| Compound | Symmetry | Case | Functional | Remark | Result |
|---|---|---|---|---|---|
| Ba2Rh3IrSn4 | #115 | neutral Ir self-interstitial, pure-element reservoirs, 30-atom supercell | GGA-PBEsol | - | formation energy 1.76 eV |
| MgZn3S2Te2 | #6 | - | GGA-PBEsol | - | computed widest gap near the Fermi level 0.651 eV; computed gap between filled and empty levels 0.651 eV |
| Sc2CuGa2 | P4/mbm | neutral Cu vacancy, 30-atom cell, from the pure elements | r²SCAN | - | formation energy 1.57 eV |
| Zr2NiAsP | #194 | neutral antisite Ni on the As sublattice, pure-element reservoirs, 30-atom supercell | HSE | doubtful: it includes the strain energy of another functional's geometry | formation energy 3.28 eV |
| V2Ru | #139 | neutral B interstitial defect, in the ruthenium-rich limit, using a cell of 27 atoms | MACE-MPA-0 (machine-learned potential) | - | formation energy 1.54 eV |
| SrY2Al9 | #166 | neutral Sr monovacancy, 48-atom host supercell | r²SCAN | - | density of states within about 0.4 eV of the Fermi level 0.412 states/eV per atom |
| ZnCdO4 | #14 | - | MACE-MPA-0 (machine-learned potential) | - | shear modulus (Hill average) 40.20 GPa; Young's modulus (Hill average) 109.0 GPa; highest zone-centre vibration of the computed cell 750.1 cm⁻¹; energy of mixing from ZnO2 and CdO2 in the Pa-3 structure 20.25 meV/atom; Poisson's ratio (Hill average) 0.356; longitudinal speed of sound in a polycrystal 5.566 km/s |
| Ge5Si5C2 | P1 | neutral Li interstitial, 48-atom cell | GGA-PBEsol | - | density of states within about 0.4 eV of the Fermi level 0.172 states/eV per atom |
| MnGeTe3 | #148 | two-dimensional structure, 1-layer-thick film | HSE | - | net magnetic moment 0.80 μB per atom |
| Rh15Ir2Pt19 | #2 | far configuration | r²SCAN | - | density of states within about 0.4 eV of the Fermi level 1.479 states/eV per atom; interaction energy of the pair (negative for attraction) 0.001 eV |
| HfTi5N5 | C2/m | W substituting for Hf, 1 in 4 | r²SCAN | doubtful | substitution energy 3.50 eV |
| ZrSnS2Te2 | #164 | neutral H interstitial defect, pure-element reservoirs, 24-atom supercell | vdW-DF2 | doubtful: it includes the strain energy of another functional's geometry | formation energy 0.71 eV |
| AlInSe5 | #9 | - | rev-vdW-DF2 | - | energy of mixing from In2Se5 and Al2Se5 in the Cc structure 7.114 meV/atom |
| Y4RuCu3 | #123 | (110)-oriented surface, t_film = 4.8 Å | r²SCAN+SOC | - | density of states within about 0.2 eV of the Fermi level 0.809 states/eV per atom |
| Co2Pt7 | #69 | - | MACE-MPA-0 (machine-learned potential) | without LO-TO splitting | highest zone-center phonon frequency 196 cm⁻¹ |
| HgZn4Se2Te3 | R3m | (11-20) surface, 4.2 Å film | EV93 | - | electron affinity 2.96 eV |
| ScAuSn | #186 | (10-10)-oriented surface, t_film = 7.8 Å | AM05 | doubtful: it includes the strain energy of another functional's geometry | surface energy 1.50 J/m² |
| Cs6KNaS4 | I-42m | - | r²SCAN+D4 | doubtful: it includes the strain energy of another functional's geometry | energy of mixing from Cs3KS2 and Cs3NaS2 in the P-4m2 structure -2.18 meV/atom |
| LuScS2Br2 | #25 | two-dimensional structure, 2 ML | HSE06+D3(BJ) | doubtful | electron affinity 4.18 eV |
| TlAgMnSnBr6 | #146 | - | r²SCAN | doubtful | mean electron effective mass 0.91 electron masses |
| Y2Cu6Al | #164 | - | r²SCAN | - | volume 15.9 Å³ per atom |
| V2IrC | #160 | (11-20)-oriented surface, t_film = 8.5 Å | HSEsol | - | work function 4.22 eV |
| BaLaAuTe3 | P21/m | neutral Te vacancy (next to 3 Au, 2 Ba and 1 La), 24-atom cell, from the pure elements | r²SCAN | doubtful: it includes the strain energy of another functional's geometry | formation energy 1.66 eV |
| Mg2SbAs3 | #36 | - | GGA-PBEsol | - | mean electron effective mass 0.36 electron masses |
| ScIrAl2 | - | (001) slab, ~14 Å thick, indexed on the ordered crystal's axes | HSE | - | density of states within about 0.2 eV of the Fermi level 0.418 states/eV per atom |
| HZO | #109 | - | r²SCAN+D3(BJ)-ATM | - | formation energy -3.78 eV per atom |
| Zn3S2Te | #186 | (10-10)-oriented surface, t_film = 3.4 Å | r²SCAN | - | electron affinity 3.46 eV |
| WMoRu5Co | #38 | neutral Ru monovacancy (site 1 of 3), pure-element reservoirs, 32-atom supercell | r²SCAN | - | formation energy 2.88 eV |
| Th2N2S | P-3m1 | (11-20) surface, 4.0 Å film | GGA-PBEsol | - | ionization potential 3.92 eV |
| CaPtP | #26 | neutral Pt monovacancy (site 1 of 2), 24-atom host supercell | DFT-LDA | - | computed gap between filled and empty levels 0.000 eV |
| Cu2CrS4 | #111 | two-dimensional structure, 2 ML | rVV10 | - | electron affinity 5.24 eV |
| Ta2NbW3 | #65 | (010)-oriented surface, t_film = 20.4 Å | HSE | - | density of states within about 0.2 eV of the Fermi level 0.688 states/eV per atom |